Computed values

Nb₂W₂S₇Te (P3m1), neutral tellurium-on-sulfur antisite (site 1 of 7), 36-atom host supercell, chemical potentials taken from the elemental phases
functional: r2SCAN+D3(BJ)-ATM
remark: doubtful: it includes the strain energy of another functional's geometry
formation enthalpy: 1.5 eV

(0 1 0) Au₃Cu₂In surface (Cmmm), 6.5 Å thick layer
functional: DFT-HSE06
remark: doubtful
vacuum work function: 4.4 eV

(1 1 0) CaYPt₂ surface (Amm2), 10.0 Å thick layer
functional: HSE12s
computed band gap: 0.0 eV

Cs3RbCd2Pb2 (Pm)
functional: DFT-HSE06
V/N: 48 A^3/atom

Hf₂NiSi₂ (C2/m), neutral hafnium vacancy (8-fold site), 30-atom simulation cell
functional: r2SCAN+rVV10
remark: doubtful: the average over energy may be far from the value at the Fermi level itself, and can even change the other way
density of states within about 0.4 eV of the Fermi energy: 0.462 states/eV per atom

Ca6SnSiO2 (Fm-3m)
functional: AM05
computed band gap: 0.0 eV

CoAg₃C₆N₆ (P-31m), neutral silver vacancy, 32-atom host supercell, chemical potentials taken from the elemental phases
functional: DFT (LDA)
remark: doubtful: it includes the strain energy of another functional's geometry
formation enthalpy: 2.1 eV

ZrNiAuAl (P-3m1), (10-10) surface, 3.7 Å film
functional: DFT-PBEsol
density of states within about 0.2 eV of the Fermi energy: 0.824 states/eV per atom

CdHgTe2 (Pm), neutral Hg vacancy (site 2 of 3), 24-atom cell
functional: DFT-r2SCAN
avg. 1NN radial relaxation around the defect (+ outward, − inward): -0.218 Å
max. displacement of host atoms: 0.251 Å

Pd₅Zn₂Al (I4/mmm)
functional: DFT-PBEsol
bulk modulus B: 179 GPa

(0 1 0) Ca₃YZr₂N₆ surface (C2/m), 15.1 Å thick layer
functional: HISS
density of states within about 0.2 eV of the Fermi energy: 0.235 states/eV per atom

Ta₄CuGa (P4/mcc), niobium-on-tantalum substitution, 1/16 substitution
functional: DFT-HSE06
energy of substitution: 0.1 eV